Compound & System & Theory & Remark & ²H NMR quadrupolar coupling parameter C_Q [MHz] & EFG tensor asymmetry \\
\hline
InGaZnO$_4$ (amorphous, low density, 5.53 g/cm³) & H atom (neighbours Zn at 1.55 Å (which has 2 O), Zn at 1.81 Å (4 O); nearest O at 2.56 and 2.56 Å) at an O vacancy holding two H (charge 0; as two H on metals; the missing O was bonded to 3 In and 1 Ga; nearest metals Ga at 1.9 Å, In at 2.3 Å, In at 2.4 Å, In at 2.8 Å and In at 3.6 Å) & LAK on r2SCAN geometries & such values missed their lab check, which had only other elements; a learned potential made the glass; includes a lasting rearrangement of the glass & 0.078 & 0.27 \\